When a C atom (in C4H10OSi; bonded to 3 H and O) of the adsorbed product of the step O-H* + O-Si(nPr)(OMe)2* → (O)2Si(nPr)(OMe)* + MeOH (earlier: Si(nPr)(OMe)3 binds at O-H and loses OMe as MeOH) on a-SiO2 with OH coverage of 4.1 nm⁻² (areal coverage of 0.69 per square nanometer) is calculated with r2SCAN+rVV10 (remark: one small patch, and a learned potential made the glass; the surface is metastable, as it has a lower form; the product may have lower forms), the C–H bond length is 1.09 Å, the C–O bond length is 1.44 Å and the height along the surface normal, measured from the adsorbate-free slab's topmost heavy atom is 1.8 Å.